Computed values

At the anisotropic Eliashberg theory in r2SCAN level, Heusler GaZrNi2 shows a T_c (anisotropic Eliashberg, r2SCAN) of 9.4 K. In the lab, it shows a superconducting temperature of 2.8 K (Heusler, zero-field-cooled, 2.5 mT, SQUID magnetization).
According to r2SCAN+rVV10, the (100) surface of HgSnS in P21/m has a surface energy σ of 0.27 J/m².
According to r2SCAN+DMFT at 600 K with a fixed double counting, paramagnetic, Co8Fe7Hf in Pm-3m, no. 221 (double counting: fixed, bands: r2scan, kelvin: 600) has a band gap of the paramagnetic state from DMFT of 0.0 eV, a largest PM-state long-lived site magnetic moment along one axis calculated with DMFT of 2.64 μ_B and a maximum instantaneous local moment along a single axis (DMFT) of 2.84 μ_B.
At the r2SCAN level, Be3IrRh4Co4 in P4/mmm, no. 123 shows a volume of 11.4 A^3/atom.
According to r2SCAN, AuPd2Ni2 in P-3m1, no. 164 has a shear modulus G of 58 GPa and an elastic modulus of 156 GPa.
According to r2SCAN, MnIr6AlB in F-43m has a net spin moment of 0.00 Bohr magnetons per atom.
According to r2SCAN+rVV10, VMg3N2Se2 in Pc, no. 7 has a net spin moment of 0.00 Bohr magnetons per atom.
According to r2SCAN+U, Sr2BiFeO6 in C2/m has a volume of 13.2 A^3/atom.
According to r2SCAN, Ti2CrSn4 in P-1 has a net spin moment of 0.01 Bohr magnetons per atom.
According to r2SCAN+rVV10, Rh2Mn2S5 in Cmcm, no. 63 has a volume of 16.5 A^3/atom.
According to r2SCAN, IrAlSr2S5 in P-1, no. 2 has a volume of 24.9 A^3/atom.
According to r2SCAN, Al2ZnRh3FeTi in Pmm2, no. 25 has a volume of 13.4 A^3/atom.